Simulation summary

## NOClF4 (space group I4/m, tetragonal)
r2SCAN+D4 results
main component V_zz of the chlorine EFG tensor: -75.64 10²¹ V/m²
Cl quadrupolar asymmetry parameter η_Q: 0.00
³⁵Cl nuclear quadrupole resonance frequency: 74.71 MHz
³⁵Cl nuclear quadrupole coupling constant: 149.42 MHz

## NCl3 (space group P63)
r²SCAN results
main component V_zz of the chlorine EFG tensor: 49.82 10²¹ V/m²
Cl quadrupolar asymmetry parameter η_Q: 0.03
³⁵Cl nuclear quadrupole resonance frequency: 49.22 MHz
³⁵Cl nuclear quadrupole coupling constant: 98.43 MHz

## GaCl3 (space group C2/m, monoclinic)
r²SCAN results
main component V_zz of the chlorine EFG tensor: 22.55 10²¹ V/m²
Cl quadrupolar asymmetry parameter η_Q: 0.02
³⁵Cl nuclear quadrupole resonance frequency: 22.27 MHz
³⁵Cl nuclear quadrupole coupling constant: 44.54 MHz

## AlPBr4Cl4 (space group P-4m2, tetragonal)
r2SCAN+D4 results
main component V_zz of the chlorine EFG tensor: 32.48 10²¹ V/m²
Cl quadrupolar asymmetry parameter η_Q: 0.02
³⁵Cl nuclear quadrupole resonance frequency: 32.08 MHz
³⁵Cl nuclear quadrupole coupling constant: 64.16 MHz